[DFT-PBEsol] B GB diffusion in fcc Rh (along the Σ3(111)[1-10] STGB) (remark: the same calculation in r2SCAN missed its lab check): segregation energy from its most stable site in bulk Rh (negative if bound) = 0.00 eV
[B3LYP-D4/C-PCM] second transition state for Ti–O bond cleavage in Ti(OH)3-OTi(OH)3 (TiO2 cluster model) by HCl in aqueous solution, 3 further explicit waters, etchant at 1 mol/L, its parts already together, a path on which the metal first binds the new group; at this point: Ti-O breaks: Ti-O distance (bond to the leaving group) = 2.866 Å, magnitude of the imaginary frequency = 58 cm-1
[DFT (LDA)] polar orthorhombic (Pca21) ZrO2 with Er on 6.25% of the cation sites and compensating vacancies on 1.56% of the O sites, (001) film at +2% biaxial strain, one quasi-random Zr30Er2O63 cell, uniform polarization reversal with the polar and spacer layers swapping roles (remark: the same calculation in r2SCAN+rVV10 missed its lab check; probably an upper bound; real films switch at far lower fields): intrinsic coercive field from the path's steepest slope (forward) = 26.0 MV/cm, intrinsic coercive field from the path's steepest slope (backward) = 24.9 MV/cm
[DFT-HSE06] 4H-SiC (P63mc), As on Si's site next to vanadium (V, which isn't a vacancy) on Si's site, in its lowest form at each charge (remark: the pair may not be bound; not checked against measurements): transition level above valence band (+2/+1) = 0.57 eV, pressure coefficient of the transition level's height above the valence band (+2/+1) = 10 meV/GPa, pressure coefficient of the transition level's depth below the conduction band (+2/+1) = -8 meV/GPa
[transition-state theory on RPBE with r2SCAN+rVV10's prefactor] adsorbed Pd monomer on two Pd monolayers grown pseudomorphically on W(110) (remark: not checked against measurements; the added element's arrangement is assumed; the prefactor is assumed, and may be tenfold off): rate per path of exchange with a surface atom (25 °C) = 2.7e-05 s⁻¹, rate per path of exchange with a surface atom (100 °C) = 0.071 s⁻¹, rate per path of exchange with a surface atom (250 °C) = 560 s⁻¹, rate per path of exchange with a surface atom (400 °C) = 81000 s⁻¹
[RPBE] interstitial B at the coincidence interface of tetragonal MoSi2(110) with O-terminated α-quartz SiO2(0001), one solute atom per 1.59 nm², matched at 9:7 surface cells, rotated by 19°, SiO2 strained by 4.4% and 4% (remark: not checked against measurements; an idealized interface, with no sites tried inside the SiO2; the partner has distorted): segregation energy from an interstitial site in bulk MoSi2 (negative if bound) (most stable site) = -2.08 eV
[G0W0@ωB97X-D3(BJ)//ωB97X-D3(BJ)] gaseous HONO, name: nitrous acid: binding energy of occupied level 1 (counted from the highest, with levels of like energy grouped) = 11.6 eV, binding energy of occupied level 2 (counted from the highest, with levels of like energy grouped) = 13.4 eV, binding energy of occupied level 3 (counted from the highest, with levels of like energy grouped) = 15.1 eV, binding energy of occupied level 4 (counted from the highest, with levels of like energy grouped) = 18.0 eV, binding energy of occupied level 5 (counted from the highest, with levels of like energy grouped) = 19.5 eV
[LAK on r2SCAN geometries] a-Ga-Zn-O (cation ratio Ga:Zn = 1:5), Zn atom (neighbours O at 1.89, 2.00, 2.01 and 2.14 Å; nearest metal Ga at 2.97 Å; 2.6 Å from the defect) at interstitial H (charge +1; as a hydroxyl; nearest metals Zn at 2.6 Å, Zn at 2.6 Å, Zn at 2.7 Å, Zn at 3.1 Å and Ga at 3.4 Å) (remark: such values missed their lab check; a learned potential made the glass; includes a lasting rearrangement of the glass; the sign means little, as η is near 1): quadrupole coupling C_Q of ⁶⁷Zn = 22.5 MHz, field-gradient asymmetry η = 0.91
[DFT-r2SCAN] amorphous Ga-Zn oxide (Ga:Zn = 5:1), Ga atom (bonded to 4 O; 3.57 Å from the defect) at interstitial H (charge -1; as a hydroxyl; nearest metals Ga at 2.4 Å, Ga at 2.6 Å, Zn at 2.7 Å, Ga at 3.0 Å and Ga at 3.2 Å) (remark: not checked against measurements; a learned potential made the glass; metals trap two of the electrons; includes a lasting rearrangement of the glass; without the cell's charged background, about 0.2 eV higher per unit of positive charge; with the core hole its sign may differ): initial-state Ga 1s binding-energy shift (relative to its element's mean in the defect-free film) = -0.14 eV, initial-state Ga 1s binding-energy shift (relative to the same atom without the defect) = -0.01 eV
[DFT-r2SCAN] monoclinic HfO2 (P21/c), Lu on Hf's site next to Lu on Hf's site, net spin 0 μB at charge 0 and 1 μB at charge -1, in a metastable form at charge -1 (remark: one charge is never the lowest (negative U); one vibration describes it poorly; from an extrapolated curve; such values missed their lab check): Huang Rhys factor (charge 0, from the geometry of charge -1) = 65
[DFT-HSE06] α-quartz SiO2, gallium-on-silicon substitution next to a magnesium-on-silicon substitution (Ga_Si–Mg_Si), charge 0, spin 1/2, about C1 symmetry, nucleus: Si with 4 O at 1.56 to 1.66 Å, 4.26 Å from the atom with the most spin (remark: the isotropic part lacks core polarization): principal ²⁹Si hyperfine value (smallest in size) = -0.44 MHz, principal ²⁹Si hyperfine value (middle in size) = -0.46 MHz, principal ²⁹Si hyperfine value (largest in size) = -1.24 MHz
[HSE06-D3(BJ)//r2SCAN+rVV10] F/Si(100)-(2×1) with F-Si-Si-F dimers, etch step Cl2(g) → Cl (on a further Si and a further Si) + Cl (on the site's own Si), with the surface's Si-Si parted (the first reaction of Cl2 near the Si-Si back bond of (*Si)2SiF2; once the site has reacted with 1 F2), 1.18 nm² cell (remark: r2SCAN+rVV10 missed its lab check on barriers; a lower path may exist; another bond may react more easily): activation barrier (from the adsorbed state) = 0.58 eV, transition-state energy (relative to the separated reactants) = 0.37 eV, reverse barrier = 1.50 eV, overall barrier (largest rise from any state to a later one) = 0.58 eV
[RPBE] Ge diffusion along the coincidence interface of Cu(111) with N-terminated TiN(111), matched at 4:3 surface cells, rotated by 30°, TiN strained by -2.4% and -2.4% (remark: the same calculation in r2SCAN missed its lab check; an idealized interface): energy of the substitutional Ge above the most stable state of Ge there = 0.04 eV, energy of the pair of substitutional Ge and a vacancy on Cu sites above the most stable state of Ge there = 0.00 eV
[rev-vdW-DF2] bare rutile TiO2(110), ordered monolayer of the phosphonic acid C6H6F9O3P (R-PO(OH)2 → RPO3H* + H*, R = 1H,1H,2H,2H-perfluorohexyl, H* on a surface anion), 2.09 molecules per nm², 2 per cell (remark: this kind of calculation missed its lab check; sensitive to the slab's thickness): monolayer thickness (from the uncoated surface's top atom to the molecules', not counting H) = 6.5 Å
[HISS] zinc blende ZnTe, tin-on-zinc substitution (Sn_Zn), net spin 0 μB at charge +2 and 1 μB at charge +1 (remark: such barriers missed their lab check, and real ones can be far lower): Marcus capture barrier (electron capture at charge +2) = 1.20 eV, classical capture barrier from the configuration-coordinate curves (hole capture at charge +1) = 0.30 eV, Marcus capture barrier (hole capture at charge +1) = 0.22 eV
[r2SCAN ΔSCF on r2SCAN+rVV10 geometries] a-Al2O3 with OH coverage of 7.2 nm⁻², W atom (in F5W; bonded to 5 F, and to O of the surface) of the adsorbed product of the step O-H* + WF6 → O-WF5* + HF, coverage 0.90 per nm² (remark: its lab check passed, but had no case like this; one small patch, and a learned potential made the glass; the surface is metastable, as it has a lower form; its calibration, in a metal, may not carry over; the product may have lower forms; less sure, as electrons probably drifted into a level that the hole pulls down; functionals disagree widely; less sure for a transition metal in a compound): core-level W 4f7/2 binding energy (from the vacuum level of the adsorbate-free surface, calibrated to one measured line) = 42.73 eV
[a collision-limit estimate on ωB97M(2)//PBE0-D3(BJ)] the gas-phase reaction Mo(CO)5(NMe3) → Mo(CO)4(NMe3) + CO (remark: not checked against measurements): log10 of an upper bound on the high-pressure rate constant in s⁻¹ (200 °C) = 1.7
[DFT-r2SCAN] a-In-Zn-O (cation ratio In:Zn = 5:1), O atom (bonded to 3 In; 3.42 Å from the defect) at interstitial H (charge -1; as a hydroxyl; nearest metals In at 2.6 Å, In at 3.0 Å, In at 3.0 Å, In at 3.3 Å and In at 3.3 Å) (remark: not checked against measurements; a learned potential made the glass; the structure isn't a minimum in HSE06; it may ionize in a larger cell; metals trap two of the electrons, and in HSE06 such forms are almost never as stable as charge +1; includes a lasting rearrangement of the glass; without the cell's charged background, about 0.2 eV higher per unit of positive charge; with the core hole its sign may differ): initial-state O 1s binding-energy shift (relative to its element's mean in the defect-free film) = 0.35 eV, initial-state O 1s binding-energy shift (relative to the same atom without the defect) = 0.55 eV
[DFT-r2SCAN] non-crystalline In–Ga–Zn oxide with [In]:[Ga]:[Zn] = 1:3:6, Ga atom (bonded to 4 O; to 5 O without the defect; 3.78 Å from the defect) at an O vacancy (charge +2; the missing O was bonded to 3 In and 1 Zn; nearest metals Zn at 2.4 Å, In at 2.4 Å, In at 2.5 Å, In at 2.7 Å and In at 2.9 Å) (remark: such values missed their lab check; a learned potential made the glass; includes a lasting rearrangement of the glass): quadrupole coupling C_Q of ⁷¹Ga = 20.5 MHz, field-gradient asymmetry η = 0.39
[transition-state theory with Eckart tunneling on ωB97M-V//ωB97X-D3(BJ)] the gas-phase protolysis SnCl4 + CH3CH2OH → Sn(CH3CH2O)Cl3 + HCl (remark: this method missed its lab check on rates): log10 of the reaction probability per collision (100 °C, high-pressure limit) = -11.1, log10 of the reaction probability per collision (200 °C, high-pressure limit) = -9.9, log10 of the reaction probability per collision (300 °C, high-pressure limit) = -9.1, log10 of the reaction probability per collision (400 °C, high-pressure limit) = -8.5
[HSE06 ΔSCF on r2SCAN geometries] bixbyite In2O3 (Ia-3, #206), carbon-on-oxygen substitution next to a molybdenum-on-indium substitution (C_O–Mo_In), charge +1, on the In site with 6 O at 2.13 to 2.23 Å, atom: Mo with 1 C at 1.78 Å and 5 O at 1.95 to 2.43 Å, part of the defect (remark: such values missed their lab check, which had only other elements): core-level Mo 3d binding-energy shift (relative to Mo on In's site at charge +3) = -3.18 eV
[LAK on r2SCAN geometries] a-Ga-Zn-O (cation ratio Ga:Zn = 2:1), O atom (neighbours Ga at 1.89 Å (which has 4 O), Ga at 1.89 Å (3 O), Zn at 1.97 Å (4 O); 3.04 Å from the defect) at an O vacancy (charge +1; the missing O was bonded to 2 Ga and 1 Zn; nearest metals Ga at 1.8 Å, Zn at 1.9 Å, Ga at 2.2 Å, Ga at 2.7 Å and Zn at 3.3 Å) (remark: a learned potential made the glass; this form is never the stable one in HSE06): net s spin on the atom (in its PAW sphere) = 0.005 electrons, net p spin on the atom (in its PAW sphere) = 0.053 electrons
[r2SCAN+rVV10] P21/c monoclinic HfO2 with 12.5% La and 6.25% Si cation-site substitution and 3.12% compensating O-site vacancies, stress-free, one quasi-random Hf26La4Si2O62 cell (remark: not checked against measurements; a more distorted form of the stress-free monoclinic phase is lower): shortest edge of the pseudocubic cell = 5.176 Å, middle edge of the pseudocubic cell = 5.183 Å, longest edge of the pseudocubic cell = 5.350 Å
[DFT-r2SCAN] V_O–2H complex near the interface of a-HfO2 on a-In2O3, 2.0 Å into the amorphous HfO2 from interface 1 (remark: one site in one model; includes a wider rearrangement of the stack; a lower structure may be missing; the passivant doesn't stay bonded at the defect; not checked against measurements): binding energy (positive if bound) relative to 2 separate atoms of interstitial H 5.4 Å into the amorphous HfO2 (Fermi level at the VBM of amorphous In2O3) = 0.59 eV, binding energy (positive if bound) relative to 2 separate atoms of interstitial H 5.4 Å into the amorphous HfO2 (Fermi level at the CBM of amorphous In2O3) = 0.59 eV
[PBEsol on r2SCAN geometries] excess Rh atom in non-crystalline As2Se3, charge +3, Fermi level at mid-gap, mean over cells' lowest sites (remark: not checked against measurements; a learned potential made the glass; the guest binds to a flaw of the glass in some cells): solution energy (against bulk Rh) = 0.46 eV, solution energy (against a free Rh atom) = -6.22 eV
[r2SCAN+rVV10] AlN(10-10), with one NH2 on each top Al and one H on each top N, surface N atom (bonded to 2 H and Al, and to Ti of the adsorbate; 0.1 Å above the adsorbate-free surface's top heavy atom; one of 2 alike) beside intact adsorbed TiCl4, coverage 1.08 per nm²: bond length N-H = 1.02 Å, bond length N-Al = 1.88 Å, bond length N-Ti (to the adsorbate) = 2.25 Å
[RPBE//rev-vdW-DF2] the reaction Ru(dmbd)(CO)3* → Ru(CO)3* + dmbd* on Al-terminated RuAl(100) precovered with 16.1 H per nm², 1.61 nm² cell, dmbd: 2,3-dimethylbutadiene (remark: DFT didn't follow the whole path): activation barrier from the adsorbed reactant = 0.31 eV, energy of the transition state relative to the gas-phase reactant = 0.09 eV
[B2GP-PLYP-D3(BJ)//ωB97X-D3(BJ)] gas-phase ion-pair formation e⁻ + Co(EtCp)F → CoF⁻ + EtCp⁺ + e⁻ (remark: not checked against measurements; a ground state's spin is unsure): thermochemical threshold energy at 0 K = 9.92 eV
[DFT-PBEsol] adsorbed Fe4 cluster on otherwise adsorbate-free wurtzite ZnO(10-10), unreacted with the surface (remark: the same calculation in r2SCAN+rVV10 missed its lab check; the flat form isn't level): energy of the heaped or upright form less the flat-lying form = 0.02 eV
[G0W0@ωB97X-D3(BJ)//ωB97X-D3(BJ)] gaseous Mo(EtCp)(NO), name: (ethylcyclopentadienyl)(nitrosyl)molybdenum (remark: not checked against measurements; a ground state's spin is unsure): binding energy of occupied level 31 (counted from the highest, with levels of like energy grouped) = 27.2 eV, binding energy of occupied level 32 (counted from the highest, with levels of like energy grouped) = 33.1 eV
[r2SCAN on HSE06 geometries] HfZrO4 (Pc), W on Hf's site next to a vacancy of Zr, polar orthorhombic phase, Hf and Zr in alternate (001) planes, charge -3, spin 1/2, about C1 symmetry, nucleus: Hf with 7 O at 1.98 to 2.36 Å, 3.74 Å from the atom with the most spin (remark: hardly checked against measurements for such a metal; the isotropic part lacks core polarization): isotropic ¹⁷⁷Hf hyperfine coupling a = 3.31 MHz, axial ¹⁷⁷Hf hyperfine coupling b (A∥ = a + 2b) = 0.46 MHz
[PBEsol on r2SCAN geometries] excess Mg atom in non-crystalline W50Si20N30, relaxed from the largest voids, mean over sites (remark: not checked against measurements; a learned potential made the glass; the glass settled further at some sites): solution energy (against bulk Mg) = -0.28 eV